Computed values

Q: What does DFT (PBEsol) give for AlZrTe (P4/nmm)?
A: The density of states within about 0.4 eV of the Fermi energy is 0.681 states/eV per atom.

Q: What does r2SCAN meta-GGA give for a neutral In antisite on the Sc site (12-fold site) in Sc5InAl2 intermetallic (I4/mcm) (32-site supercell)?
A: The density of states within about 0.4 eV of the Fermi energy is 0.907 states/eV per atom.

Task: estimate the DFT-LDA result for neutral H in an interstitial position in Fe8Al intermetallic (I4/mmm) (27-site supercell).
Answer: density of states within about 0.4 eV of the Fermi energy 1.007 states/eV per atom, DOS spin polarization near EF -2.07 %, net μ_spin per cell 51.51 μ_B and maximum local spin moment 2.307 μ_B

Task: estimate the r2SCAN+rVV10 result for a neutral Sc antisite on the In site (site 2 of 2) in Sc4NiIn3 intermetallic (P4/mmm) (32-site supercell).
Answer: density of states within about 0.4 eV of the Fermi energy 0.568 states/eV per atom, DOS spin polarization near EF 23.03 %, net μ_spin per cell 4.534 μ_B and maximum local spin moment 0.487 μ_B

Q: What does vdW-DF-cx give for neutral H in an interstitial position in TiV2Cr intermetallic (P4/mmm) (32-site supercell)?
A: The density of states within about 0.4 eV of the Fermi energy is 1.375 states/eV per atom.

Task: estimate the HSE06 hybrid DFT result for a Cd-on-In substitution (site 1 of 2) in Ag2In intermetallic (P-62m) (Cd doping level: 16.7%) (remark: doubtful: the k-mesh, or the interpolation on it, may be too coarse).
Answer: density of states within about 0.4 eV of the Fermi energy 0.198 states/eV per atom

Q: What does HSE06 hybrid DFT give for a neutral Si vacancy in Ta4AlSi (P4/mcc) (24-atom cell)?
A: The density of states within about 0.4 eV of the Fermi energy is 0.463 states/eV per atom.

Q: What does DFT-LDA give for a neutral missing Ca atom in calcium copper arsenide CaCuAs (P-6m2) (24-site supercell)?
A: The density of states within about 0.4 eV of the Fermi energy is 0.284 states/eV per atom.

Q: What does SG4 give for a neutral missing Zr atom (site 2 of 2) in zirconium tantalum carbide Zr3Ta4C7 (P-1) (42-site supercell)?
A: The density of states within about 0.4 eV of the Fermi energy is 0.283 states/eV per atom.

Task: estimate the HISS result for a Mn-on-Pt substitution in PtZn3 intermetallic (Pm-3m) (site fraction 1/8).
Answer: density of states within about 0.4 eV of the Fermi energy 0.212 states/eV per atom, DOS spin polarization near EF 8.60 %, net μ_spin per cell 3.816 μ_B and maximum local spin moment 4.328 μ_B

Task: estimate the AM05 result for Pd15SiAl16 (Fm-3m).
Answer: density of states within about 0.4 eV of the Fermi energy 0.300 states/eV per atom

Task: estimate the DFT-LDA result for the niobium chromium gallium carbide NbCrGaC (P63mc).
Answer: density of states within about 0.4 eV of the Fermi energy 0.689 states/eV per atom

Q: What does HSE06 hybrid DFT give for TiTa2Ru5Al2 (P4/mmm)?
A: The density of states within about 0.4 eV of the Fermi energy is 0.197 states/eV per atom, the G_VRH is 141.3 GPa, the VRH Young's modulus is 355.6 GPa, the elastic modulus C11 is 476.0 GPa, the elastic modulus C12 is 131.6 GPa and the elastic modulus C13 is 129.1 GPa.

Task: estimate the optB88-vdW result for a W-on-Cr substitution (6-fold site) in niobium chromium carbide Nb3Cr3C (Fd-3m) (site fraction 1/12) (remark: doubtful: the average over energy may be far from the value at the Fermi level itself, and can even change the other way).
Answer: density of states within about 0.4 eV of the Fermi energy 0.860 states/eV per atom

Q: What does DFT (PBEsol) give for a Pt-on-Ir substitution in yttrium iridium silicide Y2IrSi (C2) (site fraction 1/7)?
A: The density of states within about 0.4 eV of the Fermi energy is 0.729 states/eV per atom.

Q: What does HSE06 hybrid DFT give for Fe2Co2Pd4As3P (Fmm2)?
A: The density of states within about 0.4 eV of the Fermi energy is 0.397 states/eV per atom.